Calculated properties

At the harmonic transition-state theory on RPBE//rev-vdW-DF2 level, the H-elimination step BH₂N(C(CH₃)(NCH₃))(CH₃)(ad) → BHN(C(CH₃)(NCH₃))(CH₃)(ad) + H(ad) on Ru(10-15) (remark: a lower, chelated state may have been missed) shows a log₁₀ of the forward rate constant k_f (s⁻¹) at 200 °C of 12.2, a log₁₀ of the forward rate constant k_f (s⁻¹) at 300 °C of 12.4 and a log₁₀ of the forward rate constant k_f (s⁻¹) at 400 °C of 12.5.

According to harmonic transition-state theory on r2SCAN+rVV10//rev-vdW-DF2, the reaction Ir(MeCp)(cod)* + O* → Ir(cyclo[CCH2CH2CHCHCH2CH2CH])(MeCp)* + OH* on Ir(111) precovered with 7.4 O per nm² (1.61 nm² cell, cod: 1,5-cyclooctadiene) (remark: the same calculation in rev-vdW-DF2 missed its lab check on clean surfaces' barriers; includes a transfer of charge that depends on the cell, and is probably overstated; may be too fast, as any rise to the separated fragments isn't counted) has a log10 of the site-normalized forward rate constant in s⁻¹ at unit coverages, 200 °C of 0.5, a log10 of the site-normalized forward rate constant in s⁻¹ at unit coverages, 300 °C of 2.8 and a log10 of the site-normalized forward rate constant in s⁻¹ at unit coverages, 400 °C of 4.4.

At the harmonic transition-state theory on r2SCAN+rVV10//rev-vdW-DF2 level, the reaction Rh(acac)(cod)* → Rh(cyclo[CH2CH2CHCHCH2CHCHCH])(acac)* + H* on Rh(211) precovered with 11.2 B per nm² (1.78 nm² cell, acac: acetylacetonate, cod: 1,5-cyclooctadiene) (remark: the same calculation in rev-vdW-DF2 missed its lab check on clean surfaces' barriers; the surface itself rearranges; the barrier may be far too high, as the path may not begin at the reactant's lowest pose; the slab's lower magnetic state isn't used; may be too fast, as any rise to the separated fragments isn't counted) shows a log₁₀ of the forward rate constant k_f (s⁻¹) at 200 °C of 4.8, a log₁₀ of the forward rate constant k_f (s⁻¹) at 300 °C of 6.2 and a log₁₀ of the forward rate constant k_f (s⁻¹) at 400 °C of 7.2.

According to harmonic transition-state theory on optB88-vdW//rev-vdW-DF2, HCOOH* → COOH* + H* on Mo(321) precovered with 2.7 CH₂CHCH₂/nm² (periodic surface cell of 1.11 square nanometres) (remark: the same calculation in rev-vdW-DF2 missed its lab check on clean surfaces' barriers; the barrier may be too high, as the path starts above the reactants' lowest state) has a log₁₀ of the forward rate constant k_f (s⁻¹) at 200 °C of 7.1, a log₁₀ of the forward rate constant k_f (s⁻¹) at 300 °C of 8.2, a log₁₀ of the forward rate constant k_f (s⁻¹) at 400 °C of 9.0 and a log10 k_b (s⁻¹ per site, unit coverages) at 300 °C of 2.7.